DFT results

Q: What does optPBE-vdW give for the (010) surface of VPd6Cu5 in Cmmm (17.5 Å film)?
A: The work function is 4.87 eV.

Task: estimate the PBEsol result for PtNi<sub>3</sub>Co<sub>2</sub>Cr<sub>2</sub> in Fmmm (remark: doubtful).
Answer: mean distance from Ni to its 12 nearest neighbours 2.519 Å